Q: What does r²SCAN give for Zr6AgIn (Pm-3)?
A: The plasma frequency is 3.23 eV, the rms Fermi velocity is 3.03 ×10⁵ m/s and the resistivity times mean free path is 15.7 ×10⁻¹⁶ Ω m².

Q: What does r²SCAN give for Ag2Zn3 (R-3m)?
A: The plasma frequency is 8.27 eV, the rms Fermi velocity is 12.5 ×10⁵ m/s, the resistivity times mean free path is 9.52 ×10⁻¹⁶ Ω m², the lowest plasma frequency is 8.06 eV, the highest plasma frequency is 8.68 eV and the resistivity times mean free path along best axis is 9.38 ×10⁻¹⁶ Ω m².

Q: What does r²SCAN give for Fe3Ni3B2 (P21)?
A: The plasma frequency is 2.70 eV, the rms Fermi velocity is 2.18 ×10⁵ m/s, the resistivity times mean free path is 18.5 ×10⁻¹⁶ Ω m², the lowest plasma frequency is 2.50 eV, the highest plasma frequency is 2.88 eV and the resistivity times mean free path along best axis is 16.4 ×10⁻¹⁶ Ω m².

Q: What does r²SCAN give for Ca3Rh4In4 (I-43m)?
A: The plasma frequency is 2.00 eV, the rms Fermi velocity is 2.93 ×10⁵ m/s and the resistivity times mean free path is 39.5 ×10⁻¹⁶ Ω m².

Task: estimate the r²SCAN result for MgWRu2 (Fm-3m).
Answer: plasma frequency 2.24 eV, rms Fermi velocity 5.18 ×10⁵ m/s and resistivity times mean free path 53.5 ×10⁻¹⁶ Ω m²

Task: estimate the r²SCAN result for ZrWIr6 (P-6m2).
Answer: plasma frequency 4.91 eV, rms Fermi velocity 5.98 ×10⁵ m/s, resistivity times mean free path 12.8 ×10⁻¹⁶ Ω m², lowest plasma frequency 4.66 eV, highest plasma frequency 5.38 eV and resistivity times mean free path along best axis 10.1 ×10⁻¹⁶ Ω m²

Q: What does r²SCAN give for Y3ScAs4 (Cmmm)?
A: The plasma frequency is 1.79 eV, the rms Fermi velocity is 5.86 ×10⁵ m/s, the resistivity times mean free path is 93.8 ×10⁻¹⁶ Ω m², the lowest plasma frequency is 1.71 eV, the highest plasma frequency is 1.94 eV and the resistivity times mean free path along best axis is 81.6 ×10⁻¹⁶ Ω m².

Task: estimate the r²SCAN result for Y2MgPt4Ga3 (P-4m2).
Answer: plasma frequency 4.39 eV, rms Fermi velocity 5.87 ×10⁵ m/s, resistivity times mean free path 15.3 ×10⁻¹⁶ Ω m², lowest plasma frequency 3.80 eV, highest plasma frequency 4.66 eV and resistivity times mean free path along best axis 13.2 ×10⁻¹⁶ Ω m²